Calculated properties

An In atom (bonded to 5 O; 3.61 Å from the defect) at an O vacancy (charge 0; the missing O was bonded to 2 In and 1 Zn; nearest metals In at 1.8 Å, Zn at 2.0 Å, In at 2.1 Å, In at 3.5 Å and Ga at 3.5 Å) in non-crystalline In–Ga–Zn oxide with [In]:[Ga]:[Zn] = 4:2:3 was studied in r2SCAN (remark: not checked against measurements; a learned potential made the glass; with the core hole its sign may differ), where its initial-state In 1s core-level binding energy shift relative to the In average in the defect-free film equals -0.05 eV and its initial-state In 1s core-level binding energy shift relative to the same atom in the defect-free structure equals 0.04 eV.

Within r2SCAN, an In atom (bonded to 4 O; to 5 O without the defect; 3.77 Å from the defect) at an O vacancy with one H 3.2 Å away (charge -1; as H on metal; the missing O was bonded to 2 In, 1 Ga and 1 Zn; the metals nearest to the vacant site are Ga at 1.5 Å, In at 1.9 Å, In at 2.1 Å, Ga at 3.7 Å and In at 3.8 Å) in non-crystalline In–Ga–Zn oxide with [In]:[Ga]:[Zn] = 4:1:1 (remark: not checked against measurements; a learned potential made the glass; it may ionize in a larger cell; metals trap two of the electrons, and in HSE06 such forms are almost never as stable as charge +1; includes a lasting rearrangement of the glass; without the cell's charged background, about 0.2 eV higher per unit of positive charge; with the core hole its sign may differ) is found to have an initial-state In 1s core-level binding energy shift relative to the In average in the defect-free film of 0.05 eV and an initial-state In 1s core-level binding energy shift relative to the same atom in the defect-free structure of -0.35 eV.

An In atom (with a share of the trapped electrons; neighbours O at 2.15, 2.15, 2.21, 2.26 and 2.29 Å; nearest metal Ga at 3.02 Å; 2.08 Å from the defect) at an O vacancy (charge 0; the missing O was bonded to 4 In; nearest metals In at 1.8 Å, In at 2.1 Å, In at 2.4 Å, In at 2.6 Å and In at 3.8 Å) in non-crystalline In–Ga–Zn oxide with [In]:[Ga]:[Zn] = 3:1:1 was studied in r2SCAN (remark: not checked against measurements; a learned potential made the glass; with the core hole its sign may differ), where its initial-state In 1s core-level binding energy shift relative to the In average in the defect-free film equals 0.48 eV and its initial-state In 1s core-level binding energy shift relative to the same atom in the defect-free structure equals 0.44 eV.

An In atom (bonded to 6 O; to 5 O without the defect; 3.98 Å from the defect) at interstitial H (charge -1; as H on metal; nearest metals In at 1.9 Å, In at 2.3 Å, Ga at 3.0 Å, Ga at 3.1 Å and In at 3.2 Å) in amorphous In-Ga oxide (In:Ga = 2:1) was studied in r2SCAN (remark: not checked against measurements; a learned potential made the glass; usually not the lowest form at this charge; without the cell's charged background, about 0.2 eV higher per unit of positive charge; with the core hole its sign may differ), where its initial-state In 1s core-level binding energy shift relative to the In average in the defect-free film equals 0.12 eV and its initial-state In 1s core-level binding energy shift relative to the same atom in the defect-free structure equals -0.20 eV.